Calculated properties

NiPdBi2 (P-3m1, no. 164) by DFT-r2SCAN => E_f -0.13 eV per atom
Pd9In2Te (P4/mmm, no. 123) by DFT-r2SCAN => Fermi-level density of states g(EF) in the presence of SOC 0.47 per eV per atom
MgRhIn3 (Cmcm, no. 63) by DFT-r2SCAN => lightness (L*) 84, a* value 2, b* 1, metric chroma C*ab 2
C13H11N3O2S (P-1, no. 2) by r2SCAN+rVV10 => me* (DOS) 6.4 m₀, Nc at 300 K 4.1e+20 per cm³, spacing of the two lowest CBs 0.13 eV, hole eff. mass 7.3 m₀, m*_DOS,h 7.8 m₀, NV (300 K) 5.4e+20 per cm³
RhPt6Au (P4/mmm, no. 123) by DFT-r2SCAN => unscreened Drude ħω_p 6.33 eV, minimum unscreened plasma energy over polarizations 5.67 eV, negative of the ratio of the real to the imaginary part of the permittivity at 633 nm 0.85, opaque-surface solar absorptance α_sol 23 %, daylight transmittance of a 10 nm film 17 %, hyperbolic window width 0.00 eV
C10H11N3O3 (Cc) by r2SCAN+rVV10 => me* (DOS) 5.7 m₀, Nc at 300 K 3.5e+20 per cm³, spacing of the two lowest CBs 0.00 eV, hole eff. mass 2.5 m₀, m*_DOS,h 6.3 m₀, NV (300 K) 4e+20 per cm³
K3NpO4(OH)2·2H2O (P21/c, no. 14) by DFT-r2SCAN => average volume per atom 12.2 A^3/atom
RbPuSnSe3 (P21/m) by r2SCAN+rVV10 => distance between the nearest tin and selenium atoms 2.64 Å, distance between the nearest plutonium and selenium atoms 2.88 Å, distance between the nearest rubidium and selenium atoms 3.43 Å
SrMg5P4 (P-3m1, no. 164) by DFT-r2SCAN => mh (∥ ab) 1.4 m₀, c-axis hole mass mh,c 0.21 m₀
RbLuGeS3 (P21/m, no. 11) by r2SCAN+rVV10 => hull distance 24 meV per atom, cohesion energy 4.64 eV per atom, crystal density 4.46 g/cm^3
YMgSc4Se8 (R3m, no. 160) by r2SCAN+rVV10 => unscreened plasma frequency 1.84 eV, rms band velocity at the Fermi level 2.83 ×10⁵ m/s, ρ0λ product 42.3 ×10⁻¹⁶ Ω m², lowest Drude plasma frequency 1.80 eV, maximum plasma frequency 1.86 eV, ρ × λ (best axis) 41.6 ×10⁻¹⁶ Ω m²
Rb3MnF7 (P4/mbm, no. 127) by r2SCAN+U => E_f -2.93 eV per atom
C12H10I3N2Sb (P-1, no. 2) by r2SCAN+rVV10 => bulk modulus 16 GPa
V3Mo2Cr2 (C2/m, no. 12) by DFT-r2SCAN => distance between the nearest molybdenum and chromium atoms 2.58 Å, distance between the nearest vanadium and molybdenum atoms 2.59 Å, NN V–V separation 2.60 Å
La6Si11 (P21/c, no. 14) by DFT-r2SCAN => PDOS(EF) of lanthanum 5d orbitals per eV per atom of La 0.43, PDOS(EF) of lanthanum 4f orbitals per eV per atom of La 0.11, PDOS(EF) of silicon 3p orbitals per eV per atom of Si 0.19
YVB4 (P6/mmm, no. 191) by DFT-r2SCAN => Bader volume averaged over Y sites 13.2 Å3, Bader volume averaged over V sites 8.3 Å3, Bader volume averaged over B sites 9.1 Å3